At the DFT (PBEsol) level, CuCNS in P63mc (-0.5% biaxial strain in the (10-10) plane) shows an E_strain of 0.373 meV per atom and an average in-plane stress (tensile positive) of -0.719 GPa.